First-principles data

Crystal & Symmetry & Theory & Bulk modulus [GPa] \\
\hline
RbP$_{2}$N$_{3}$S & C2/m & r²SCAN+rVV10 & 37 \\
NiRuAs & P4/nmm & DFT (PBE) & 197 \\
orthorhombic magnesium germanium nitride & - & r2SCAN meta-GGA & 162 \\
delafossite copper tantalum nitride & R$\bar{3}$m & r2SCAN meta-GGA & 220 \\
VWN2 & R3m & r2SCAN meta-GGA & 289 \\
rhombohedral Gd$_{2}$Co$_{17}$ & - & r2SCAN meta-GGA & 157 \\
Ra$_{2}$HgBi$_{2}$ & Ibam & r²SCAN+rVV10 & 30 \\
K$_{6}$Mg$_{5}$(CO$_{3}$)$_{8}$ & R$\bar{3}$m & r²SCAN+rVV10 & 78 \\
ruthenium tetraphosphide & C2/c & DFT (PBE) & 146 \\
D022 hafnium trialuminide & - & r2SCAN meta-GGA & 114 \\
Sc$_{3}$Co$_{3}$Ge$_{2}$Si & P$\bar{6}$2m & r2SCAN meta-GGA & 120 \\
LiScBe2Si2 & P-3m1 & r2SCAN meta-GGA & 87 \\
EuMgPb & Pnma & r2SCAN meta-GGA & 38 \\
HfTiIr$_{6}$B & P4/nmm & r2SCAN meta-GGA & 305 \\
HgTiO3 & R-3c & DFT (PBE) & 181 \\
AgBaLaTe$_{3}$ & Cmcm & r²SCAN+rVV10 & 37 \\